Calculated properties

[binary-encounter-Bethe (BEB) theory on G0W0 levels//ωB97X-D3(BJ)] gaseous AlMe3(NCMe), name: (acetonitrile)trimethylaluminium (remark: not checked against measurements): total ionization cross section at an incident electron energy of 10 eV = 0.380 Å², total ionization cross section at an incident electron energy of 12 eV = 1.20 Å², total ionization cross section at an incident electron energy of 15 eV = 3.70 Å², total ionization cross section at an incident electron energy of 20 eV = 8.34 Å², total ionization cross section at an incident electron energy of 30 eV = 14.9 Å², total ionization cross section at an incident electron energy of 50 eV = 19.8 Å²